DFT results

Formula & Theory & Shortest P-Ru distance (adsorbate P, surface Ru) [Å] & d(F–P) in the adsorbate [Å] \\
\hline
PF/Ru(0001) adsorption system & rev-vdW-DF2 & 2.27 & 1.60 \\